First-principles data

| compound | symmetry | case | method | result | measured |
|---|---|---|---|---|---|
| Sr4ScNbO8 | C2/m | - | SevenNet-l3i5 (machine-learned potential) | polycrystalline shear modulus in the Voigt-Reuss-Hill approximation 63.70 GPa; E_Hill 161.3 GPa | - |
| In4GaAlN6 | P3m1 | - | PET-MAD-S 1.6 (machine-learned potential) | atomic volume 14 Å^3/atom | - |
| InGa2PBi2 | I-4m2 | - | DFT-PBE | lowest zone-center optical phonon frequency (negative if imaginary) 24.37 cm-1 | - |
| NiAg2Al5 | Pmm2 | under biaxial strain of -2.4% in the (001) plane | DFT-PBE | mean density of states in a window of roughly ±0.2 eV centred on EF 0.401 states/eV per atom | - |
| YGaN2 | P3m1 | - | GW (G₀W₀@PBE) | computed energy band gap 1.5 eV | - |
| zinc-blende CdS | F-43m | -0.5% biaxial strain in the (001) plane | r²SCAN+D3(BJ) | computed Eg (direct) 1.538 eV | unstrained CdS (sphalerite, F-43m): band gap 2.4 eV |
| TiNb4CN4 | C2/m | - | DFT (r2SCAN) | minimum first-shell distance around N 2.132 angstrom; distance from nitrogen to the furthest atom in its first coordination sphere 2.262 angstrom | - |
| HfZr3WC5 | R3m | uniaxial [11-20] strain of -3% | DFT-PBEsol | atomic volume 12 Å^3/atom | - |